[HSE06-D3(BJ)//r2SCAN+rVV10] amorphous SiO2 surface with an OH density of 4.1 nm⁻², reaction O-[C3H9Si]* + Ru(EtCp)2 → O-Ru(EtCp)* + [C3H9Si]EtCp (Ru(EtCp)2 = bis(ethylcyclopentadienyl)ruthenium) at a full inhibitor layer of hexamethyldisilazane (bound by SiMe3(NHSiMe3) + H* → SiC3H9* + SiC3H11N; 2.8 per nm²), supercell area of 1.45 nm² (remark: not checked against measurements; from a constrained structure, not a true saddle; one patch of a glass that a learned potential made; the slab has a lower form): ETS relative to the separated reactants = 3.78 eV, reaction barrier from the adsorbed state = 4.39 eV
[r2SCAN+rVV10] bare Ru(0001) surface, reaction [C4H7O]* + MoCl5 → Cl* + [C4H7O]MoCl4* at a full inhibitor layer of butanal (bound by butanal → C4H7O* + ½ H2; 3.8 per nm²), supercell area of 1.57 nm² (remark: not checked against measurements; from a constrained structure, not a true saddle; the top may be a constrained point on the way into the layer): ETS relative to the separated reactants = -1.43 eV
[optB88-vdW//r2SCAN+rVV10] amorphous Si3N4 with surface densities of 4.3 NH2 and 4.3 NH per nm², reaction N-H* + Hf(NMe2)4 → N-Hf(NMe2)3* + HNMe2 (Hf(NMe2)4 = tetrakis(dimethylamido)hafnium) at a full inhibitor layer of acetic acid (bound by AcOH + NH2* → C2H3O2* + NH3; 4.3 per nm²), less one molecule per cell,, supercell area of 1.16 nm² (remark: not checked against measurements; its edge-sharing tetrahedra may be unusually reactive; one patch of a glass that a learned potential made; the slab has a lower form): ETS relative to the separated reactants = -0.09 eV, reaction barrier from the adsorbed state = 1.20 eV, ΔETS = ETS(with inhibitor) − ETS(without inhibitor), best site on each surface = 0.85 eV, final-state energy with products adsorbed, relative to reactants at infinite separation = -1.14 eV, E(separated products) − E(separated reactants) = -0.97 eV